First-principles data

TaReMo2P4 [Pmm2], (001) in-plane biaxial strain of -2% by PET-MAD-S 1.6 (machine-learned potential) => total energy per atom referenced to zero strain 15.76 meV/atom, half-trace of the in-plane stress tensor (compression negative) -9.016 GPa